Simulation summary

Task: estimate the harmonic transition-state theory on RPBE//rev-vdW-DF2 result for the reaction HI* → H* + I* on Ir(111) precovered with 2.5 Me-amd per nm² (1.61 nm² cell, Me-amd: N,N'-dimethylacetamidinate) (remark: any barrier to entering the layer is left out; the saddle is mainly another motion than the bond's breaking).
Answer: base-10 logarithm of the reaction probability per incident gas molecule at 300 °C, if not blocked by the layer -3.8

Task: estimate the harmonic transition-state theory on RPBE//rev-vdW-DF2 result for the reaction Ru(cymene)(tmm)* → Ru(CH2C(CH)CH2)(cymene)* + H* on Ru(0001) precovered with 7.5 CO per nm² (1.59 nm² cell, cymene: p-cymene, tmm: trimethylenemethane) (remark: a lower path may have been missed; any barrier to entering the layer is left out; may be too fast, as any rise to the separated fragments isn't counted).
Answer: base-10 logarithm of the reaction probability per incident gas molecule at 300 °C, if not blocked by the layer -22.9

Task: estimate the harmonic transition-state theory on RPBE//rev-vdW-DF2 result for the reaction MoCp2Cl2* → Mo(cyclo[CCHCHCHCH])CpCl2* + H* on Mo(110) precovered with 11.4 Si per nm² (1.75 nm² of surface per periodic cell) (remark: the surface itself rearranges; may be too fast, as any rise to the separated fragments isn't counted).
Answer: log10 of the reaction probability per gas-surface collision at 300 °C -15.5